First-principles data

formula & symmetry & case & theory & density of states within about 0.2 eV of the Fermi level [states/eV per atom] \\
\hline
pyrite lithium superoxide(001) slab & - & 12.0 Å film & HSE06 hybrid DFT & 0.245 \\
intermetallic Zr4Cu3 & I4/mmm & - & vdW-DF3-opt1 & 0.646 \\